Simulation summary

Calculations on IrCo3 (Cmc2_1) with DFT (PBE) yield a density of electronic states g(E) within roughly 0.2 eV on either side of the Fermi level of 1.136 states/eV per atom, a degree of spin polarisation around EF of -19.93 % and a highest spin magnetic moment among all atomic sites of 1.736 μB. Calculations on Mo3SnS8 (P-6m2) with DFT (r2SCAN) (remark: doubtful: it includes the strain energy of another functional's geometry) yield an enthalpy of formation of -0.71 eV atom⁻¹. With DFT (PBEsol), we obtain for a sheet of C (+2% uniaxial strain in its plane, at right angles to a shortest lattice vector) (remark: doubtful: the k-mesh, or the interpolation on it, may be too coarse) an E(ε) − E(0) of 9.875 meV per atom and a σ2D (uniaxial, tensile positive) of 6.352 N/m. With DFT (PBEsol), we obtain for PtSi (Pmmn) (in the unit cell of NiSi) a density of electronic states g(E) within roughly 0.2 eV on either side of the Fermi level of 0.099 states/eV per atom.